Computed values

RbSeS4 in P-1, #2
functional: r2SCAN+rVV10 shifted to the HSE06 gap
refractive index at long wavelengths: 2.37
electronic permittivity: 5.61
refractive index at 589 nm: 2.76
birefringence at long wavelengths: 0.554
birefringence at 589 nm: 0.959
onset of direct absorption at 1 per μm: 1.92 eV

ScCu2Ga2 in P4/nmm
functional: DFT (r2SCAN)
absorption of a small sphere in water (400 to 700 nm): 18 μm²/μm³
absorption of a small sphere in water (700 to 1350 nm): 5.5 μm²/μm³

Cu2HgGeTeSe3 in Cm, #8
functional: r2SCAN+rVV10
elastic constant (C46): -0.8 GPa

VNi14Ge in P4/mmm
functional: DFT (r2SCAN)
states at the Fermi level: 1.18 per eV per atom